{"formula": "unsupported 6-cation-layer ZrO2 (-111) slab cleaved from the monoclinic P21/c phase", "case": "with 2 H2O taken up on each face, doped with 1 La for Zr and 1 interstitial H per 44 Å² cell, dopants in the outermost cation layer", "xc": "one-shot HSE06 on r²SCAN+rVV10 orbitals and geometries", "remark": "not checked against measurements", "solution energy (taking up hexagonal La2O3 and H2O and giving off monoclinic ZrO2) [eV per La]": -0.679}